Rh4NiPtAl6 (space group C2/m, no. 12) by r²SCAN -> electronic density of states near the Fermi level (within about 0.4 eV) 0.321 states/eV per atom, Voigt–Reuss–Hill shear modulus 92.85 GPa, isotropic Young's modulus in the Voigt–Reuss–Hill (VRH) scheme 241.9 GPa, VRH Poisson's ratio 0.303, polycrystalline P-wave velocity 6.160 km/s, aggregate shear-wave velocity VS 3.277 km/s
Mo2Ti3Hf2N7 (space group R3m, no. 160), on the lattice of Cr2Ti3Hf2N7 by GGA-PBEsol -> electronic density of states near the Fermi level (within about 0.4 eV) 0.442 states/eV per atom
Al2Cu (space group I4_1/amd, no. 141) by LDA -> electronic density of states near the Fermi level (within about 0.2 eV) 0.331 states/eV per atom
Zr3TaNb8 (space group R3m, no. 160), +0.5% biaxial strain in the (10-10) plane by GGA-PBEsol -> electronic density of states near the Fermi level (within about 0.4 eV) 1.426 states/eV per atom, elastic strain energy 0.513 meV/atom, average in-plane stress (tensile positive) 0.831 GPa